InGaZnO₄ (amorphous, quench rate = 270 K/ps), In atom (bonded to 5 O; to 6 O without the defect; 2.22 Å from the defect) at an O vacancy (charge +2; the missing O was bonded to 1 In, 1 Ga and 2 Zn; nearest metals In at 2.2 Å, Ga at 2.4 Å, Zn at 2.4 Å, Zn at 2.5 Å and In at 3.6 Å) by r²SCAN (remark: such values missed their lab check, which had only other elements; a learned potential made the glass; the sign means little, as η is near 1) → quadrupole coupling constant C_Q of ¹¹⁵In -197 MHz, quadrupolar asymmetry 0.96